Calculated properties

m-hafnium(IV) oxide, Li-on-Hf substitution (Li_Hf), spin-polarized, total moment 2 μB at charge state +1 and 1 μB at charge state 0 by r2SCAN + one-dimensional multiphonon theory with HSE06 coupling (remark: the same atoms are lower as another defect; one charge would lose its carrier to a band; the host also self-traps holes; from an extrapolated curve; near or past the s-wave limit, so it only shows fast capture; such values missed their lab check badly, and real capture can be far faster) → σ_p (direct multiphonon, 300 K, q = 0) 1.8e-18 cm²